First-principles data

[r2SCAN] amorphous In-Ga-Zn-O (In:Ga:Zn = 2:1:1), Zn atom (bonded to 4 O; 2.59 Å from the defect) at interstitial H (charge +1; as a hydroxyl; nearest metals Zn at 2.6 Å, In at 2.7 Å, In at 3.0 Å, In at 3.0 Å and In at 3.0 Å) (remark: such values missed their lab check; a learned potential made the glass; includes a lasting rearrangement of the glass; the sign means little, as η is near 1): ⁶⁷Zn NQCC (C_Q) = -16.6 MHz, ηQ = 0.95
[r2SCAN] amorphous gallium zinc oxide with an atomic Ga:Zn ratio of 1:1, Zn atom (bonded to 4 O at 1.86 to 2.00 Å), defect-free, quenched sample 4 (remark: such values missed their lab check; a learned potential made the glass): ⁶⁷Zn NQCC (C_Q) = -13.8 MHz, ηQ = 0.64
[HSE06 on r2SCAN geometries] amorphous In-Ga-Zn-O (In:Ga:Zn = 2:3:1), Zn atom (bonded to 4 O; 3.74 Å from the defect) at an O vacancy with one H 2.5 Å away (charge -1; as H on metal; the missing O was bonded to 2 Ga and 1 Zn; the metals nearest to the vacant site are Ga at 1.4 Å, Zn at 1.6 Å, Ga at 2.9 Å, Ga at 3.4 Å and Zn at 3.4 Å) (remark: such values missed their lab check; a learned potential made the glass; metals trap two of the electrons, and in HSE06 such forms are almost never as stable as charge +1): ⁶⁷Zn NQCC (C_Q) = 31.3 MHz
[r2SCAN] amorphous InGaZnO4 of low density (5.24 g/cm³), Zn atom (bonded to 4 O; 2.77 Å from the defect) at an O vacancy (charge +2; the missing O was bonded to 1 In and 2 Ga; nearest metals Ga at 2.0 Å, In at 2.6 Å, Zn at 2.8 Å, Ga at 2.8 Å and Ga at 3.2 Å) (remark: such values missed their lab check; a learned potential made the glass; includes a lasting rearrangement of the glass): ⁶⁷Zn NQCC (C_Q) = -35.6 MHz, ηQ = 0.85
[r2SCAN] amorphous In-Ga-Zn oxide (In:Ga:Zn = 2:1:2), Zn atom (bonded to 4 O; 3.94 Å from the defect) at an O vacancy holding one H (charge -1; as H on metal; the missing O was bonded to 1 In, 1 Ga and 1 Zn; nearest metals Ga at 1.5 Å, Zn at 1.9 Å, In at 2.0 Å, Zn at 3.4 Å and Zn at 3.7 Å) (remark: such values missed their lab check; a learned potential made the glass; it may ionize in a larger cell; metals trap two of the electrons, and in HSE06 such forms are almost never as stable as charge +1): ⁶⁷Zn NQCC (C_Q) = -24.1 MHz, ηQ = 0.35
[r2SCAN] amorphous gallium zinc oxide with an atomic Ga:Zn ratio of 1:5, Zn atom (bonded to 4 O; 3.66 Å from the defect) at an O vacancy holding one H (charge +1; as H on metal; the missing O was bonded to 1 Ga and 3 Zn; nearest metals Zn at 1.9 Å, Ga at 2.0 Å, Zn at 2.0 Å, Zn at 2.4 Å and Zn at 3.1 Å) (remark: such values missed their lab check; a learned potential made the glass): ⁶⁷Zn NQCC (C_Q) = 24.0 MHz, ηQ = 0.33
[r2SCAN] amorphous In-Ga-Zn oxide (In:Ga:Zn = 1:4:1), Zn atom (bonded to 4 O; 3.65 Å from the defect) at an O vacancy holding two H (charge +2; as one H on metal and a hydroxyl; the missing O was bonded to 1 In, 1 Ga and 1 Zn; nearest metals Ga at 2.1 Å, Zn at 2.2 Å, In at 2.7 Å, Ga at 2.8 Å and Zn at 3.1 Å) (remark: such values missed their lab check; a learned potential made the glass): ⁶⁷Zn NQCC (C_Q) = 22.1 MHz, ηQ = 0.64
[r2SCAN] amorphous indium zinc oxide with an atomic In:Zn ratio of 2:1, Zn atom (bonded to 4 O; 3.60 Å from the defect) at an O vacancy (charge 0; the missing O was bonded to 3 In; nearest metals In at 1.6 Å, In at 2.0 Å, In at 2.1 Å, Zn at 3.6 Å and Zn at 3.6 Å) (remark: such values missed their lab check; a learned potential made the glass; the sign means little, as η is near 1): ⁶⁷Zn NQCC (C_Q) = 11.2 MHz, ηQ = 0.98